Simulation summary

PBEsol+DMFT gives the AuCrTe2 (11-20) surface (R-3m, No. 166) (3.9-Å-thick slab) a largest lasting moment of a d shell in the paramagnet of 3.634 μB and a largest instantaneous moment of a d shell of 3.842 μB.

PBEsol+DMFT gives NbMoO4 (I-4m2, No. 119) a largest lasting moment of a d shell in the paramagnet of 0.231 μB and a largest instantaneous moment of a d shell of 1.676 μB.

PBEsol+DMFT predicts that a thin film exposing the (10-11) face of FeSn (thickness ≈ 8 Å) has a largest lasting moment of a d shell in the paramagnet of 2.014 μB and a largest instantaneous moment of a d shell of 2.420 μB.

PBEsol+DMFT predicts that Ru9Ir5 (P3m1, No. 156) has a largest lasting moment of a d shell in the paramagnet of 0.104 μB and a largest instantaneous moment of a d shell of 1.585 μB.